the gas-phase dissociative ionization e⁻ + HfCl2(NEt2) → HfCl(NEt2) + Cl⁺ + 2 e⁻ was studied in ωB97M-V//ωB97X-D3(BJ) (remark: not checked against measurements; the spin-orbit correction may lower a closed shell slightly too much), where its thermodynamic threshold energy at 0 K equals 18.13 eV. the gas-phase dissociative electron attachment e⁻ + AsH2(OtBu) → AsH2⁻ + OtBu was studied in B2GP-PLYP-D3(BJ)//ωB97X-D3(BJ) (remark: not checked against measurements), where its thermodynamic threshold energy at 0 K equals 1.72 eV.